DFT results

formula, symmetry, case, theory, remark, formation energy [eV per atom], experiment
Cs2AgScCl6, P-3m1, -, DFT-PBEsol, -, -1.86, -
3R-MoSSe, -, -, DFT (LDA), -, -0.91, -
Ru4GeSi3, R3, -, DFT-r2SCAN, -, -0.55, -
MgZn2O3, P3m1, -, SevenNet-0 (machine-learned potential), -, -1.87, -
ordered Hf0.5Zr0.5O2, P2_1/c, -, DFT-r2SCAN, -, -3.72, -
ordered Sc0.5Al0.5N, P3m1, -, SevenNet-l3i5+D3(BJ) (machine-learned potential), -, -1.56, -
full-Heusler TaFe2Al, -, -, PET-OMat-S (machine-learned potential), -, -0.45, -
LiBiHfZrO6, I-4, -, DFT-r2SCAN, doubtful: it includes the strain energy of another functional's geometry, -2.82, -
WO3, Pbca, -, DFT-PBE, -, -2.17, "WO3 (P21/c): formation enthalpy -201.45 kcal/mol (298 K, yellow form)"
PdNiGeSi, Pmn21, -, DFT-PBE, -, -0.40, -
Mg3 P2, P-3m1, -, DFT-PBE, -, -0.58, "Mg3 P2 (Ia-3): formation enthalpy -464.6 kJ/mol (298 K, relative to white phosphorus)"
B6 Y1, Pm-3m, -, DFT-PBEsol, -, -0.40, -
Br1 K1 P1 Ti1, R3m, -, DFT-r2SCAN, doubtful: it includes the strain energy of another functional's geometry, -1.11, -
4H-SiC, P6_3mc, -, DFT-PBEsol, -, -0.27, formation enthalpy -66.6 kJ/mol (4H)
Ge2 Hf1 Si2 Ti3, Pm, -, DFT-PBEsol, -, -0.77, -
F1 Si2 Y3, P-4m2, -, DFT-PBEsol, -, -1.15, -
Cd1 Hg1 S4 Zn2, P3m1, "P3m1-ordered, unlike-pair fraction 10%", DFT-PBE, doubtful: it includes the strain energy of another functional's geometry, -0.58, -
Ga2 N3 Y1, P3m1, -, DFT-PBEsol, doubtful: it includes the strain energy of another functional's geometry, -0.75, -
Ge1 S3 Sn2, P-3m1, -, DFT-PBE, -, -0.32, -
Mg2GeSiO6, R3, -, DFT-PBEsol, doubtful: it includes the strain energy of another functional's geometry, -2.50, -
Cr1 Mo1 O6, P4mm, -, DFT-PBE, doubtful: it relaxed to a cell whose proportions differ from the given one's by over 8%, -1.62, -
C1 Cr1 N1 Nb1, R3m, -, DFT-PBEsol, doubtful: it includes the strain energy of another functional's geometry, -0.60, -
Ga1 N7 Sc6, C2/m, -, SevenNet-0 (machine-learned potential), -, -1.69, -
Al2 La1 O6 Sc1, I-42m, -, SevenNet-l3i5 (machine-learned potential), -, -3.18, -
Ge3Si3N8, Pm, -, DFT-PBE, doubtful: it includes the strain energy of another functional's geometry, -0.53, -
Cs1 Li1 Nb2 O6, P4/mmm, -, MACE-MPA-0 (machine-learned potential), -, -2.39, -
Al1 In2 O6 Sc1, R3, -, BLYP, doubtful: it includes the strain energy of another functional's geometry, -2.46, -
Ge2 Pd2 Th1, I4/mmm, -, PET-OMat-S (machine-learned potential), -, -0.81, -
Al1 Sb1, -, -, PET-OMat-S (machine-learned potential), -, -0.15, "formation enthalpy -50.4 kJ/mol (zincblende, 298.15 K)"
Al1 Ga1 O3, R32, -, SevenNet-0 (machine-learned potential), -, -2.44, -
C1 Ge3, P-3m1, -, PET-MAD-S 1.6 (machine-learned potential), -, 1.02, -
In3 Pd8 Sb1, P-6m2, -, DFT-PBE, -, -0.46, -